Computed values

compound, space group, system, theory, result
Ti3Re8Al, P3m1, on the lattice of Ti3Mn8Al, PBEsol, N(E) within ~0.4 eV of EF 0.669 states/eV per atom
Ag₂Ga₂STe₃, Pm, "P1 ordered phase, 50% dissimilar pairs", PBEsol, N(E) within ~0.4 eV of EF 0.260 states/eV per atom; relative energy vs. C2 ordering 95.09 meV per atom